DFT results

Q: What does DFT (PBEsol) give for FePdNi (Imm2)?
A: The net magnetic moment is 1.23 μB/atom.

Q: What does DFT (PBE) give for tetragonal Pt2Bi (P4/nmm, No. 129)?
A: The formation energy is -0.12 eV/atom.

Q: What does MACE-MPA-0 (machine-learned potential) give for orthorhombic InAl2As2Sb (Imm2, No. 44) (uniaxial strain ε = -1% along [001])?
A: The energy relative to the unstrained cell is 0.374 meV/atom and the uniaxial stress, positive in tension is -0.437 GPa.

Q: What does DFT (PBE) give for tetragonal Mg4STe3 (P-4m2, No. 115) ((001) biaxial strain, ε∥ = +1.5%, ε⊥ = 0) (remark: without LO-TO splitting)?
A: The highest zone-center phonon frequency is 295 cm-1.

Q: What does DFT (PBEsol) give for cubic CsKNiF6 (F-43m, No. 216)?
A: The lattice constant a is 8.549 Å, the density is 3.665 g/cm³ and the mean distance to the nearest neighbour is 2.069 Å.

Task: estimate the DFT (PBEsol) result for orthorhombic MnFe2Pt4Ni5 (Pmmm, No. 47).
Answer: formation energy -0.18 eV/atom

Q: What does DFT-LDA give for monoclinic Li2SO3 (Cc, No. 9)?
A: The density is 2.599 g/cm³, the mean distance to the nearest neighbour is 1.660 Å, the lattice constant a is 5.046 Å, the lattice constant b is 8.737 Å, the lattice constant c is 5.700 Å and the β of the conventional cell is 107.2 °.

Task: estimate the PW91 result for hexagonal MoRu (P-6m2, No. 187).
Answer: density of states within about 0.2 eV of the Fermi level 0.935 states/eV per atom and mean Fermi velocity 4.946 10⁵ m/s

Q: What does DFT (PBEsol) give for rhombohedral Ga8P7As (R3, No. 146) ((0001) plane strained biaxially by -1%)?
A: The calculated smallest direct gap is 0.181 eV.

Q: What does rev-vdW-DF2 give for rhombohedral TaBiBr (R3m, No. 160) (pressure: 1 GPa)?
A: The density of states within about 0.2 eV of the Fermi level is 0.639 states/eV per atom.

Task: estimate the DFT-LDA result for monoclinic AgInCuSn (Pm, No. 6) ((001) biaxial strain, ε∥ = +2.4%, ε⊥ = 0).
Answer: calculated band gap 0.00 eV

Q: What does PET-OMat-S (machine-learned potential) give for orthorhombic V2Se5 (Pbam, No. 55)?
A: The shear modulus (Hill average) is 25.74 GPa, the Young's modulus (Hill average) is 65.29 GPa, the energy relative to the I4/mmm structure is -96.33 meV/atom, the Poisson's ratio (Hill average) is 0.268, the longitudinal speed of sound in a polycrystal is 4.057 km/s and the transverse speed of sound in a polycrystal is 2.283 km/s.

Q: What does PET-OMAD-S (machine-learned potential) give for monoclinic Al2AsSb (Cm, No. 8) (ordered Cm structure with 61% unlike-atom pairs)?
A: The volume is 25.9 Å³/atom.

Task: estimate the DFT (PBE) result for tetragonal Sr2TiSnO6 (I4/m, No. 87) (pressure: 6 GPa).
Answer: mean electron effective mass 0.64 m_e

Q: What does TPSS give for tetragonal Pb2HfTiO6 (P4mm, No. 99) (remark: doubtful)?
A: The mean electron effective mass is 0.97 m_e.

Q: What does DFT (PBE) give for MoPt2-type VNi2 (remark: doubtful: it includes the strain energy of another functional's geometry)?
A: The formation energy is -0.23 eV/atom.

Task: estimate the TPSS result for antiperovskite La3InN.
Answer: density of states within about 0.2 eV of the Fermi level 0.507 states/eV per atom

Task: estimate the DFT (PBEsol) result for tetragonal CoAgAl2 (P4/mmm, No. 123) ((001) plane strained biaxially by -3%).
Answer: lowest optical phonon at the zone centre (negative if imaginary) 83.93 cm⁻¹

Q: What does EAM (force field) give for Ti4AgCu3 (Amm2) (remark: doubtful: it relaxed to a cell whose proportions differ from the given one's by over 8%; without LO-TO splitting)?
A: The highest zone-center phonon frequency is 274 cm-1.

Task: estimate the DFT (PBEsol) result for tetragonal MoPd2NiGe2 (P-4m2, No. 115) ((100) plane strained biaxially by -1.6%).
Answer: volume 14.5 Å³/atom

Task: estimate the r2SCAN meta-GGA result for tetragonal AgTl (P4/mmm, No. 123) (remark: doubtful: it relaxed to a cell whose proportions differ from the given one's by over 8%).
Answer: lowest optical phonon at the zone centre (negative if imaginary) 76.24 cm⁻¹

Q: What does DFT (PBEsol) give for Mn2PtPd5 (P4/mmm)?
A: The formation energy is -0.22 eV/atom.

Q: What does HSE06@PBE give for tetragonal BaSrO2 (P4/mmm, No. 123) (pressure: 12 GPa)?
A: The calculated smallest direct gap is 3.255 eV.

Task: estimate the rSCAN result for perovskite potassium zinc trifluoride (uniaxial strain ε = -1% along [001]).
Answer: mean electron effective mass 0.46 m_e